Calculations on the Zr-Ti-Co compound ZrTi2Co3 in P4/mmm with r²SCAN yield a modulus of rigidity of 75 GPa and a tensile modulus of 193 GPa.
With r²SCAN+rVV10, we obtain for SnS2 in I-42d a modulus of rigidity of 11 GPa and a tensile modulus of 28 GPa.
Calculations on Nd(HCO2)3 in R3m with r²SCAN+rVV10 yield a modulus of rigidity of 34 GPa and a tensile modulus of 91 GPa.
With r²SCAN, we obtain for froodite (PdBi2) a modulus of rigidity of 20 GPa and a tensile modulus of 54 GPa.
Calculations on Ca3Ga2Ge4O14 (calcium gallogermanate) in C2 with r²SCAN yield a modulus of rigidity of 43 GPa and a tensile modulus of 115 GPa.
Calculations on niobium palladium phosphide (Nb5Pd4P4) in I4/m with r²SCAN yield a modulus of rigidity of 78 GPa and a tensile modulus of 207 GPa.
With r²SCAN, we obtain for vanadium rhodium iridium carbide (V36Rh17IrC18) in P-6m2 a modulus of rigidity of 115 GPa and a tensile modulus of 301 GPa.
Calculations on the Li-Mg compound Li7Mg6 in R-3m with r²SCAN yield a modulus of rigidity of 13 GPa and a tensile modulus of 34 GPa.
With r²SCAN+rVV10, we obtain for Hg8Zn3RuTe12 in P1 a modulus of rigidity of 12 GPa and a tensile modulus of 32 GPa.
Calculations on magnesium gallium selenide (Mg3Ga2Se6) in R3 with r²SCAN+rVV10 yield a modulus of rigidity of 17 GPa and a tensile modulus of 44 GPa.
Calculations on sphalerite-type cadmium telluride with r²SCAN yield a modulus of rigidity of 14.1 GPa and a tensile modulus of 38 GPa. When it is measured, the shear modulus is 14.2 GPa and the Young's modulus is 38.4 GPa.
With r²SCAN, we obtain for inverse spinel magnesium gallate in Imma a modulus of rigidity of 101 GPa and a tensile modulus of 259 GPa.
With r²SCAN, we obtain for Pb2Mg(BO3)2 in C2/m a modulus of rigidity of 24 GPa and a tensile modulus of 65 GPa.
Calculations on strontium calcium titanium oxide (SrCa3Ti4O12) in Pm with r²SCAN yield a modulus of rigidity of 90 GPa and a tensile modulus of 227 GPa.
With GGA-PBEsol, we obtain for the W-Mo compound WMo in Cmmm a modulus of rigidity of 142 GPa and a tensile modulus of 369 GPa.
Calculations on Ir4Al13 in C2/m with r²SCAN yield a modulus of rigidity of 71 GPa and a tensile modulus of 183 GPa.